Computed values

compound & space group & functional & result \\
\hline
BaFe2H6 & P6/mmm & r²SCAN & V/N 10.3 Å^3/atom \\
AuLaO2 & P63/mmc & HSE06 & computed energy gap 3.74 eV \\